| compound | space group | case | functional | result |
|---|---|---|---|---|
| potassium aluminum fluoride (KAlF4) | I-4m2 | - | r²SCAN | lattice constant a 7.148 Å; lattice constant c 3.555 Å; density 2.597 g/cm³; mean distance to the nearest neighbour 1.866 Å; mean distance from K to its 8 nearest neighbours 2.761 Å |
| SbBiSeTe2 | - | sheet, two layers, turned 180°, Te over Se | PBE+D3(BJ) | lattice constant a 4.219 Å; mean distance to the nearest neighbour 3.012 Å; height between the outermost atoms 17.23 Å; spacing of the two layers' centres 10.05 Å |
| ZrSSe | - | sheet, two layers, parallel, Se over Se | PBE+D3(BJ) | lattice constant a 3.689 Å; mean distance to the nearest neighbour 2.598 Å; height between the outermost atoms 8.957 Å; spacing of the two layers' centres 5.905 Å |
| ordered NbAs0.5P0.5 | Imm2 | - | GGA-PBE | lattice constant a 3.382 Å; lattice constant b 3.430 Å; lattice constant c 11.59 Å; density 7.203 g/cm³; mean distance to the nearest neighbour 2.564 Å; mean distance from Nb to its 6 nearest neighbours 2.589 Å |